According to r²SCAN+U, Mn3Cm2Sb3O14 (C2/m) has an average volume of manganese atoms by Bader partitioning of 10.1 Å3, a ⟨V_Bader⟩(Cm) of 16.7 Å3, an average volume of antimony atoms by Bader partitioning of 8.8 Å3 and an average volume of oxygen atoms by Bader partitioning of 13.0 Å3.
According to r²SCAN, Ca2RhPd3Ge4 (P-4m2) has an average volume of calcium atoms by Bader partitioning of 13.6 Å3, an average volume of rhodium atoms by Bader partitioning of 20.3 Å3, an average volume of palladium atoms by Bader partitioning of 21.2 Å3 and an average volume of germanium atoms by Bader partitioning of 18.1 Å3.
At the r²SCAN level, Ta3Ni7 (#2) shows an average volume of tantalum atoms by Bader partitioning of 13.1 Å3 and an average volume of nickel atoms by Bader partitioning of 12.2 Å3.
According to r²SCAN, Sc8Ru2Ga (#44) has an average volume of scandium atoms by Bader partitioning of 13.6 Å3, an average volume of ruthenium atoms by Bader partitioning of 40.7 Å3 and an average volume of gallium atoms by Bader partitioning of 36.4 Å3.